Q: What does r²SCAN+rVV10 give for the reaction O-H* + WCl5 → O-WCl4* + HCl at a full inhibitor layer of acetylacetone (enol) (bound by Hacac + OH* → C5H7O2* + H2O; 3.6 per nm²) on amorphous Al2O3 with 7.2 OH per 100 Å² of surface (slab cell with a surface area of 1.11 nm²) (remark: not checked against measurements; a surface atom is drawn up, over an unknown barrier; an unconfirmed saddle; one patch of a glass that a learned potential made; the slab has a lower form)?
A: The apparent barrier (transition state vs. separated reactants) is 0.97 eV, the activation barrier relative to the adsorbed state is 1.65 eV and the change in transition-state energy on inhibition, inhibited minus uninhibited, most favourable site on each surface is 2.38 eV.

Task: estimate the rev-vdW-DF2//r²SCAN+rVV10 result for the reaction O-H* + MoCl5 → O-MoCl4* + HCl at a full inhibitor layer of phenylphosphonic acid (bound by PhPO3H2 + OH* → PC6H6O3* + H2O; 3.4 per nm²) on amorphous SiO2 with 4.1 OH per 100 Å² of surface (slab cell with a surface area of 1.45 nm²) (remark: not checked against measurements; from a constrained structure, not a true saddle; one patch of a glass that a learned potential made; the slab has a lower form).
Answer: apparent barrier (transition state vs. separated reactants) 3.93 eV, activation barrier relative to the adsorbed state 4.47 eV and change in transition-state energy on inhibition, inhibited minus uninhibited, most favourable site on each surface 4.24 eV

Task: estimate the r²SCAN+rVV10 result for the reaction [C11H19O2]* + Ru(tmm)(CO)3 → [C11H19O2]Ru(tmm)(CO)2* + CO (Ru(tmm)(CO)3 = tricarbonyl(trimethylenemethane)ruthenium) at a full inhibitor layer of 2,2,6,6-tetramethyl-3,5-heptanedione (enol) (bound by Hthd → C11H19O2* + ½ H2; 1.9 per nm²) on bare Ru(0001) (1.57 nm² cell) (remark: not checked against measurements; an unconfirmed saddle).
Answer: apparent barrier (transition state vs. separated reactants) 1.66 eV and activation barrier relative to the adsorbed state 2.26 eV

Task: estimate the r²SCAN+rVV10 result for the reaction [C2H6N]* + HfCl4 → Cl* + [C2H6N]HfCl3 at a full inhibitor layer of tris(dimethylamino)(methyl)silane (bound by SiMe(NMe2)3 → SiC5H15N2* + C2H6N*; 1.3 per nm²) on bare (110) face of tungsten (slab cell with a surface area of 1.48 nm²) (remark: not checked against measurements; an unconfirmed saddle).
Answer: apparent barrier (transition state vs. separated reactants) 1.10 eV and activation barrier relative to the adsorbed state 1.57 eV

Q: What does r²SCAN+rVV10 give for the reaction [C2H3O2]* + WCl5 → Cl* + [C2H3O2]WCl4 at a full inhibitor layer of acetic acid (bound by AcOH + NH2* → C2H3O2* + NH3; 4.3 per nm²), less one molecule per cell, on amorphous Si3N4 surface with 4.3 NH2 nm⁻² and 4.3 NH nm⁻² (slab cell with a surface area of 1.16 nm²) (remark: not checked against measurements; its edge-sharing tetrahedra may be unusually reactive; one patch of a glass that a learned potential made; the slab has a lower form)?
A: The apparent barrier (transition state vs. separated reactants) is 0.82 eV, the activation barrier relative to the adsorbed state is 2.15 eV, the reaction energy with the products still adsorbed, referenced to the separated reactants is -0.56 eV and the overall reaction energy, separated reactants to separated products is -0.25 eV.